First-principles data

[RPBE on rescaled r²SCAN geometries] tantalum mononitride (TaN) [Fm-3m], freestanding (100) thin film (t = 0.22 nm), 1 atomic layer, 300 K, current along [001] (remark: not checked against measurements): G_ball/W = 4.62 G₀/nm, conductance per unit cross-section in the ballistic limit = 1.61 ×10¹⁵ S/m², ballistic conductance per area normalized to the bulk value = 1.11, conductivity relative to bulk at the same constant relaxation time = 0.757, majority-spin ballistic conductance fraction G_maj/(G_maj + G_min) = 53 %
[rev-vdW-DF2] Si(100)-(2×1), with one H on each dimer atom, band of the bend of SiH bonded to three Si (8 modes per cell) at the reacting site before the step Si-H* + Mo(NtBu)2(NMe2)2 → Si-Mo(NtBu)2(NMe2)* + HNMe2, 1.2 nm² cell: intensity-weighted average harmonic wavenumber = 593 1/cm
[BEEF-vdW on rescaled rev-vdW-DF2 geometries] Mo substituting for one Ti atom at a depth of 1.1 Å in Si/Ti-terminated Ti5Si3(0001) (remark: the same calculation in rev-vdW-DF2 missed its lab check on pure metals): substitution energy of Mo for Ti relative to bulk Mo and bulk Ti = 0.28 eV, energy change on moving the impurity to this site from an equivalent site 3.8 Å below the surface = 0.09 eV
[HISS + transition-state theory with a kT/h prefactor] In dangling bond (backed by two As and two O) near the Al2O3/In-terminated InAs(001) interface, 1.0 Å into the InAs from interface 1, the upper cation-terminated (001) face of InAs against Al2O3, total charge 0, reaction: In• + NH3 → In-NH2 + H (remark: one path at one site in one model; the released atom ends up bonded, not free; an end point may not be fully relaxed; may include a change elsewhere in the stack; not checked against measurements): log10 of the ZPE-corrected reverse rate constant in s⁻¹ at 125 °C = -1.0, log10 of the ZPE-corrected reverse rate constant in s⁻¹ at 400 °C = 4.9
[r²SCAN on HSE06 geometries] α-aluminum oxide [R-3c], Y–Mg complex (Y(Al)–Mg(Al)), charge +1, spin 1, about C1 symmetry, nucleus: Mg with 5 O at 1.88 to 2.41 Å, part of the defect, 2.51 Å from the atom with the most spin (remark: the isotropic part lacks core polarization): isotropic HFCC of magnesium-25 = 1.76 MHz, anisotropic ²⁵Mg hyperfine coupling constant b (A∥ = a + 2b) = -0.08 MHz
[PBEsol on HSE06 geometries] tetragonal STO [I4/mcm], substitutional Mn impurity at the Ti site, charge 0, spin 3/2, about C1 symmetry, nucleus: Ti with 6 O at 1.87 to 2.04 Å, 3.87 Å from the atom with the most spin, mean of 3 alike (remark: hardly checked against measurements for such a metal; some of the distortion may be the host's own; its structure isn't quite that of the measured centre): ⁴⁷Ti isotropic hyperfine coupling constant = 0.85 MHz, dipolar hyperfine constant T for ⁴⁷Ti (A∥ = a_iso + 2T) = 0.02 MHz
[PBEsol at r²SCAN's lattice] fluorite calcium fluoride, O–O complex (O(F)–O(F)), charge +2, Cs but nearly C2v symmetry, local vibrational mode: the only one, mainly a stretch of O-O: harm. freq. = 1461 1/cm
[r2SCAN] amorphous mixed oxide of indium, gallium and zinc in the atomic proportions 1:4:1, O atom (bonded to 1 Ga and 2 Zn; 3.62 Å from the defect) at interstitial H (charge -1; as H on metal; nearest metals In at 1.8 Å, Ga at 2.2 Å, Ga at 2.5 Å, Ga at 2.7 Å and In at 2.8 Å) (remark: not checked against measurements; a learned potential made the glass; usually not the lowest form at this charge; includes a lasting rearrangement of the glass; without the cell's charged background, about 0.2 eV higher per unit of positive charge; with the core hole its sign may differ): O 1s binding energy shift in the initial-state approximation, relative to the O mean in the pristine film = -0.30 eV, defect-induced initial-state shift in the O 1s binding energy of the same atom = 0.33 eV
[PBEsol on rescaled r²SCAN geometries] vanadium aluminum carbide (V2AlC) [P6_3/mmc], O(i) migration (remark: not checked against measurements): migration energy Em within the (001) plane excluding ZPE = 1.97 eV, ZPE-corrected (001) in-plane migration barrier (ZPE from r2SCAN) = 1.94 eV
[ωB97M-V//ωB97X-D3(BJ)] gas-phase ligand exchange Nb((CH3)3CN)(N(CH3)2)3 + SiH2I2 → Nb((CH3)3CN)(N(CH3)2)2I + SiH2IN(CH3)2 (remark: not checked against measurements): H(TS) − ΣH(isolated starting reactants) at 298 K for step 2 of 2 on the singlet path = -41.7 kJ mol⁻¹
[optB88-vdW on rev-vdW-DF2 geometries] bare monoclinic HfO2(001), ordered monolayer of the thiol C6HF5S (R-SH → RS* + H*, R = pentafluorophenyl, H* on a surface anion) (remark: not checked against measurements; the surface may rebuild to a lower form; a small difference, which magnifies errors; at one density or more, includes a rearrangement of the surface; at one density or more, the reference surface relaxed to a lower form): differential reaction energy per molecule from 1.90 to 2.53 molecules/nm² (negative = favorable) = -1.8 eV
[HSE06 on r²SCAN geometries] amorphous mixed oxide of indium, gallium and zinc in the atomic proportions 3:2:1, O atom (bonded to 1 In, 2 Ga and 1 Zn; 3.13 Å from the defect) at an O vacancy (charge 0; the missing O was bonded to 3 In and 1 Zn; nearest metals In at 1.9 Å, Zn at 1.9 Å, In at 2.1 Å, In at 3.2 Å and Zn at 3.5 Å) (remark: such values missed their lab check; a learned potential made the glass; it may ionize in a larger cell): ¹⁷O quadrupolar coupling constant C_Q = 0.96 MHz
[PBEsol] α-cristobalite SiO2(101) with 4.9 single silanols per nm², band of the O-H stretch of weakly hydrogen-bonded OH bonded to Si (the lower in wavenumber of 2 such; 2 modes per cell) at the reacting site before the step O-H* + HfBr4 → O-HfBr3* + HBr, 1.6 nm² cell (remark: such values missed their lab check in r2SCAN+rVV10): intensity-weighted average harmonic wavenumber = 3491 1/cm
[HSE06 + transition-state theory with r²SCAN prefactors] interstitial H in amorphous Sn-Zn oxide (Sn:Zn = 1:2), 154-atom sample no. 1 (remark: a learned potential made the glass; the activation energy is too high, to judge by measurements on In-Ga-Zn oxides): activation energy for defect diffusion (charge +1, 100–400 °C) = 1.12 eV, log10 of the pre-exponential factor of the diffusion coefficient in cm²/s, q = +1, from 100 to 400 °C = -3.2
[r2SCAN] an extra H atom in amorphous TaC, mean over cells, at the most stable site (remark: a learned potential made the glass): distance from H to the nearest host atom = 1.98 Å, number of nearest neighbors of H = 3.3
[HISS] dangling bond of Ge3≡Ge• type near the Ge(110)/GeO2 interface, 0.8 Å into the Ge from interface 2, total charge 0, reaction: Ge• + H2 → Ge-H + H (remark: one path at one site in one model; not checked against measurements): E(separated products) − E(separated reactants) = 1.37 eV
[r2SCAN] amorphous mixed oxide of indium, gallium and zinc in the atomic proportions 1:2:1, O atom (bonded to 2 Ga and 2 Zn; 2.80 Å from the defect) at an O vacancy holding two H (charge 0; as two H on metals; the missing O was bonded to 2 Ga and 1 Zn; nearest metals Ga at 1.7 Å, Zn at 2.6 Å, Ga at 2.6 Å, Ga at 3.1 Å and Ga at 3.1 Å) (remark: such values missed their lab check; a learned potential made the glass; includes a lasting rearrangement of the glass): ¹⁷O quadrupolar coupling constant C_Q = 1.10 MHz, asymmetry ηQ of the quadrupole coupling tensor = 0.44
[ωB97X-D3(BJ)] reactant complex of the gas-phase reaction MoCp2 + Si(OH)(OSiH3)3 → MoH(OSi(OSiH3)3)Cp2, triplet; second reactant: a molecular model of a lone silanol; surface modeled: silica: entropy change from the isolated reactants at 298 K and 1 bar = -187.8 J/(mol K), net Hirshfeld charge on the first reactant moiety = 0.10 e, spin density summed over the first reactant's atoms = 1.95
[r2SCAN] amorphous In-Zn oxide (In:Zn = 1:1), Zn atom (with a share of the trapped electrons; neighbours O at 1.93, 2.03 and 2.15 Å; nearest metal In at 2.60 Å; 1.76 Å from the defect) at an O vacancy (charge 0; the missing O was bonded to 1 In and 2 Zn; nearest metals In at 1.2 Å, Zn at 1.8 Å, Zn at 1.8 Å, In at 3.4 Å and Zn at 3.5 Å) (remark: a learned potential made the glass): increase in s-electron count within the atomic sphere relative to the same atom without the defect = 0.06
[RPBE] Cu substituting for Si at the (103)[010] symmetric tilt grain boundary in C11b WSi2, one solute atom per 1.00 nm² (remark: not checked against measurements): energy change on moving the solute from a substitutional site in bulk WSi2 to the most stable segregation site = -0.72 eV
[r²SCAN+rVV10 on r²SCAN geometries] one excess Pd atom in hydrogenated a-SiCN at 39 at.% H, Fermi level at mid-gap (remark: not checked against measurements; the glass is a bond-switching model): equilibrium charge state = 0.00 e
[r²SCAN on r²SCAN+rVV10 geometries] T-phase (P42/nmc) Hf0.5Zr0.5O2 (112) film with 8 layers of metal ions and vacuum on both sides, indexed on a 3.6 × 3.6 × 5.2 Å cell, Hf and Zr in alternate planes, with 1 NH3 taken up on each face per 37 Å² cell (remark: not checked against measurements; it may have no barrier to the lower form; sensitive to the arrangement of H; only metastable): absolute vacuum-level difference between the two surfaces = 0.13 eV
[LAK with a full core hole on r²SCAN geometries] amorphous Ga-Zn oxide (Ga:Zn = 1:1), O atom (neighbours Ga at 1.85 Å (which has 4 O), Ga at 1.91 Å (4 O), Zn at 2.11 Å (4 O); 1.55 Å from the defect) at an O vacancy (charge +2; the missing O was bonded to 2 Ga and 2 Zn; nearest metals Ga at 1.8 Å, Ga at 2.0 Å, Zn at 2.1 Å, Zn at 2.6 Å and Zn at 3.4 Å) (remark: such values missed their lab check; a learned potential made the glass): ΔE_onset (O K-edge XAS, relative to the same atom without the defect) = 0.22 eV, O K-edge XANES centroid shift (same atom, with defect minus without) = -0.37 eV
[r²SCAN+rVV10] polar orthorhombic (Pca21) ZrO2 with Ce on 12.5% of the cation sites, (111) film at 0% biaxial strain, one quasi-random Zr28Ce4O64 cell, uniform polarization reversal through the tetragonal structure (remark: this method missed its lab check; real films switch at far lower fields): theoretical intrinsic coercivity from the steepest slope of the polarization-reversal path, forward = 7.1 MV/cm, ideal coercive field from the steepest point of the switching energy profile, backward = 6.6 MV/cm
[HSE06 on r²SCAN geometries] amorphous indium-gallium oxide (1:2 In:Ga), Ga atom (bonded to 5 O; 2.43 Å from the defect) at interstitial H (charge -1; as a hydroxyl; nearest metals Ga at 2.3 Å, Ga at 2.4 Å, Ga at 2.6 Å, Ga at 3.0 Å and In at 3.3 Å) (remark: such values missed their lab check; a learned potential made the glass; metals trap two of the electrons, and in HSE06 such forms are almost never as stable as charge +1): ⁷¹Ga quadrupole coupling C_Q (eQV_zz/h) = -11.1 MHz
[optB86b-vdW on r²SCAN geometries] zirconium diboride (ZrB2) [P6/mmm], Hf solute, rich limits set by the pure elements or spontaneous vacancies, ignoring other compounds (remark: the same calculation in r2SCAN missed its lab check; may not be converged with the cell's size; this route is in doubt): equilibrium Ea for Zr-vacancy-assisted diffusion from the ground-state site, Zr-rich = 11.51 eV, activation energy for Zr-vacancy-mediated diffusion at equilibrium under B-rich conditions, referenced to the most stable site = 8.35 eV
[rev-vdW-DF2] clean nickel (111) surface, ordered monolayer of the amine C4H11N (R-NH2 → RNH2*, R = butyl), 4.81 molecules per nm², 1 per cell (remark: this kind of calculation missed its lab check): coating thickness t (highest atom of the surface before coating to highest atom of the monolayer, H ignored) = 6.6 Å
[HSE06] zinc-blende gallium(III) arsenide [F-43m], N–Ga complex (N(As)–Ga(As)), charge 0, spin 1, about Cs symmetry, nucleus: As with 4 Ga at 2.45 to 2.52 Å, 3.91 Å from the atom with the most spin, mean of 2 alike (remark: the ground state is unsure; the isotropic part lacks core polarization; in a test radical the isotropic part was over 25% off the all-electron value): arsenic-75 hyperfine tensor eigenvalue with the smallest absolute value = 7.84 MHz, ⁷⁵As principal hyperfine coupling constant of intermediate magnitude = 8.95 MHz, ⁷⁵As principal hyperfine coupling constant of largest magnitude = 39.9 MHz
[HSE06 on r²SCAN geometries] amorphous mixed oxide of indium, gallium and zinc in the atomic proportions 2:1:2, In atom (bonded to 5 O; to 6 O without the defect; 3.45 Å from the defect) at interstitial H (charge -1; as a hydroxyl; nearest metals Zn at 2.5 Å, In at 2.8 Å, In at 3.0 Å, In at 3.1 Å and Zn at 3.2 Å) (remark: such values missed their lab check, which had only other elements; a learned potential made the glass; metals trap two of the electrons, and in HSE06 such forms are almost never as stable as charge +1): QCC C_Q for In-115 = 171 MHz
[HSE06] H_i near the SiO2/Si0.75Ge0.25(110) interface, Si0.75Ge0.25 coherently strained to Si, 0.4 Å into the amorphous SiO2 from interface 1, bonded to 1 Si at charge +1, bonded to 1 Si at charge -1, Fermi level at the VBM of Si0.75Ge0.25, against H2 molecules (remark: one site in one model; its rebonding leaves an atom further out short of a bond; not checked against measurements): defect formation energy in charge state -1 = 1.56 eV
[r2SCAN] amorphous indium-zinc oxide (2:1 In:Zn), In atom (bonded to 6 O at 2.09 to 2.37 Å), defect-free, quenched sample 3 (remark: such values missed their lab check, which had only other elements; a learned potential made the glass): QCC C_Q for In-115 = -225 MHz, asymmetry ηQ of the quadrupole coupling tensor = 0.45
[r²SCAN+rVV10] wurtzite Al0.75Sc0.25N:Si with 6.25% cation-site substitution and 2.08% of cation sites vacant for charge compensation, (0001) film at +3% biaxial strain, one quasi-random Al32Sc12Si3N48 cell, uniform polarization reversal through the layered hexagonal structure (remark: this method missed its lab check; real films switch at far lower fields): theoretical intrinsic coercivity from the steepest slope of the polarization-reversal path, forward = 14.6 MV/cm, ideal coercive field from the steepest point of the switching energy profile, backward = 15.1 MV/cm